Calculated properties

According to r2SCAN, NbV4W5 (P4/mmm) has a resistivity–mean free path product along the worst axis of 10.2 ×10⁻¹⁶ Ω m². At the r2SCAN+U level, Bi2NiUO8 (Cmmm) shows a resistivity–mean free path product along the worst axis of 175 ×10⁻¹⁶ Ω m². According to r2SCAN, Mg2Ni2Ga (Immm) has a Mg-site V_zz of -1.06 ×10²¹ V/m², a η_Q(Mg) of 0.80, a modulus of the magnesium nuclear quadrupole coupling e²Qq/h of 5.11 MHz, a position of the highest-frequency peak in the magnesium NQR spectrum of 1.40 MHz, a Ni-site V_zz of -3.77 ×10²¹ V/m² and a η_Q(Ni) of 0.29. At the r2SCAN level, LiSnSbS4 (Imma) shows an E_hull of 40 meV atom⁻¹, a cohesive energy of the solid of 3.37 eV atom⁻¹, a crystallographic density D_x of 3.82 g/cm3 and a spin-orbit-corrected formation energy per atom of -0.617 eV atom⁻¹. At the r2SCAN level, Sr2Ni4SnSb3 (P-4m2) shows a Fermi-level DOS including spin-orbit effects of 0.54 per eV per atom. At the r2SCAN+rVV10 level, K2InP2S7 (C2/m) shows a K-site V_zz of 0.46 ×10²¹ V/m², a η_Q(K) of 0.74, a modulus of the potassium nuclear quadrupole coupling e²Qq/h of 0.669 MHz, a position of the highest-frequency peak in the potassium NQR spectrum of 0.364 MHz, an In-site V_zz of -6.78 ×10²¹ V/m² and a η_Q(In) of 0.36. According to r2SCAN, HfZr2NiRh2Al3 (Amm2) has a CIELAB lightness L* of 81, a redness (a*) of -4, a yellowness (b*) of 4 and a chroma (C*_ab) of 6. According to r2SCAN, C15 LaMg2 (Fd-3m) has an ε_2^inter(0.5 eV) of 83, an ε_2^inter(0.75 eV) of 72, an ε_2^inter(1 eV) of 47, an ε_2^inter(1.25 eV) of 30, an ε_2^inter(1.5 eV) of 25 and an ε_2^inter(2 eV) of 16. According to r2SCAN, MgMn2Se3 (Immm) has an average Bader volume of Mg of 6.1 Å3, an average Bader volume of Mn of 12.4 Å3 and an average Bader volume of Se of 30.0 Å3. According to r2SCAN+rVV10, CsTl3Se2 (C2/m) has a Cs-site V_zz of -3.18 ×10²¹ V/m², a η_Q(Cs) of 0.09, a modulus of the cesium nuclear quadrupole coupling e²Qq/h of 0.264 MHz and a position of the highest-frequency peak in the cesium NQR spectrum of 0.057 MHz. At the r2SCAN+rVV10 level, C14H6N4O7 (P2_1) shows a NN C–H separation of 1.08 angstrom, a NN C–O separation of 1.21 angstrom, a NN O–N separation of 1.22 angstrom, a NN C–N separation of 1.32 angstrom and a d_NN(C–C) of 1.36 angstrom. According to r2SCAN+U, Cs3CaNp2O9 (P3m1) has an E_hull of 94 meV atom⁻¹ and a crystallographic density D_x of 6.84 g/cm3.